{"formula": "TiPtZnIn", "sg": "F-43m", "xc": "BEEF-vdW", "formation energy [eV per atom]": -0.37}
{"formula": "SrCd2PtPb", "sg": "No. 107", "xc": "HSE06 hybrid DFT", "formation energy [eV per atom]": -0.46}
{"formula": "WVSi2", "sg": "No. 99", "xc": "r2SCAN meta-GGA", "formation energy [eV per atom]": -0.32}
{"formula": "PbCd4Te4Se", "sg": "Imm2", "xc": "DFT-LDA", "formation energy [eV per atom]": -0.32}
{"formula": "stannite Cu2HgSiTe4", "xc": "r2SCAN+D4", "formation energy [eV per atom]": -0.14}
{"formula": "Ba2GaO4", "sg": "No. 139", "xc": "HSE06 hybrid DFT", "formation energy [eV per atom]": -2.08}
{"formula": "Sc3HfZr2Ni6", "sg": "No. 12", "xc": "DFT (PBEsol)", "formation energy [eV per atom]": -0.44}
{"formula": "KBiSSe", "sg": "No. 160", "xc": "DFT (PBEsol)", "formation energy [eV per atom]": -0.81}
{"formula": "Ti3Ge4Si2", "sg": "No. 21", "xc": "PET-MAD-S 1.6 (machine-learned potential)", "formation energy [eV per atom]": -0.41}
{"formula": "In3AlAs3Sb", "sg": "R3m", "xc": "DFT-LDA", "formation energy [eV per atom]": -0.20}
{"formula": "Al4BAs5", "sg": "No. 160", "xc": "SevenNet-0 (machine-learned potential)", "formation energy [eV per atom]": -0.28}
{"formula": "Pd4AgGaP", "sg": "No. 123", "xc": "r2SCAN meta-GGA", "formation energy [eV per atom]": -0.45}
{"formula": "SrZn2O3", "sg": "No. 71", "xc": "DFT-LDA", "formation energy [eV per atom]": -2.17}
{"formula": "Sc2InGaN4", "sg": "P4mm", "xc": "BEEF-vdW", "formation energy [eV per atom]": -0.79}
{"formula": "Nb2Pd", "sg": "No. 129", "xc": "MS-PBEl", "formation energy [eV per atom]": -0.25}
{"formula": "gamma-trigermanium tetranitride", "experiment": "Ge3N4 (phase not stated): formation enthalpy -61.9 kJ/mol (298 K)", "xc": "PBEsol+SOC", "remark": "doubtful: it includes the strain energy of another functional's geometry", "formation energy [eV per atom]": -0.11}
{"formula": "Li2Na2HfTe4", "sg": "No. 21", "xc": "DFT (PBEsol)", "formation energy [eV per atom]": -0.67}
{"formula": "SrAg2Zn", "sg": "R3m", "xc": "DFT (PBEsol)", "formation energy [eV per atom]": -0.18}
{"formula": "NaH2N", "sg": "No. 59", "experiment": "NaH2N (Fddd): formation enthalpy -28.4 kcal/mol (298 K)", "xc": "PBEsol+D3(BJ)", "remark": "doubtful: it includes the strain energy of another functional's geometry", "formation energy [eV per atom]": -0.45}
{"formula": "Mg4ZnO5", "sg": "C2/m", "xc": "HSE06 hybrid DFT", "remark": "doubtful: it includes the strain energy of another functional's geometry", "formation energy [eV per atom]": -2.57}
{"formula": "LiScO2 (lithium scandium oxide)", "sg": "No. 122", "xc": "MACE-MPA-0 (machine-learned potential)", "formation energy [eV per atom]": -2.97}
{"formula": "Nb4InZnC2", "sg": "No. 187", "xc": "DFT (PBEsol)", "formation energy [eV per atom]": -0.47}
{"formula": "CoPt2Sn", "sg": "P4/mmm", "xc": "r2SCAN meta-GGA", "remark": "not the ground state", "formation energy [eV per atom]": -0.25}
{"formula": "Nb2Rh4ZnHg", "sg": "No. 65", "xc": "DFT-LDA", "remark": "doubtful: it includes the strain energy of another functional's geometry", "formation energy [eV per atom]": -0.39}
{"formula": "TiNb2Si2C5", "sg": "P3m1", "xc": "r2SCAN-L", "formation energy [eV per atom]": -0.13}
{"formula": "Ti2V3Pd", "sg": "No. 166", "xc": "DFT (PBEsol)", "formation energy [eV per atom]": -0.18}
{"formula": "Ga4Pb", "sg": "No. 87", "xc": "r2SCAN meta-GGA", "formation energy [eV per atom]": 0.14}
{"formula": "Sc3In3AlN7", "sg": "No. 160", "xc": "r2SCAN+rVV10", "remark": "doubtful: it includes the strain energy of another functional's geometry", "formation energy [eV per atom]": -1.12}
{"formula": "Ta3W2", "sg": "No. 166", "xc": "RPA@r2SCAN", "formation energy [eV per atom]": -0.07}
{"formula": "MoZnAl2", "sg": "I-4m2", "xc": "DFT (PBEsol)", "formation energy [eV per atom]": -0.26}
{"formula": "Sr2ScAlO6", "sg": "Fm-3m", "xc": "SCAN", "formation energy [eV per atom]": -3.04}
{"formula": "SbSBr (antimony sulfide bromide)", "sg": "No. 156", "xc": "SG4", "remark": "doubtful: it includes the strain energy of another functional's geometry", "formation energy [eV per atom]": -0.41}